First-principles data

We ran r²SCAN on Cu2S3SiTeZn [Cm, no. 8] and found that its bulk modulus B0 is 76 GPa. When the (10-11) surface plane of GaHfRu [P-62m, no. 189] is calculated with the study of adsorption in HSE06+D4 (starting from r²SCAN's structures), the energy change on hydrogen adsorption using the HSE06 hybrid functional with Grimme's D4 dispersion is -1.267 eV. When the (114) surface plane of CuLaOSb [P4/nmm, no. 129] is calculated with r²SCAN, the γ_surf is 0.8 J/m². We ran r²SCAN+rVV10 on AlTeY2 [Cmcm, no. 63] and found that its heat of formation is -1.1 eV per atom. When ordered Hg0.4Cd0.6Se0.2S0.8 [I-4m2, no. 119] is calculated with HSE, the computed minimum direct band gap is 1.01 eV. When B3BeTa4 [Pmm2, no. 25] is calculated with r²SCAN, the bulk modulus B0 is 275 GPa. We ran r²SCAN on ZnAl3 [Pm-3m] and found that its bulk modulus B0 is 89 GPa. We ran r²SCAN on Gd5Pt2Sb [I4/mcm, no. 140] and found that its shear modulus G is 20 GPa and its modulus of elasticity in tension is 55 GPa.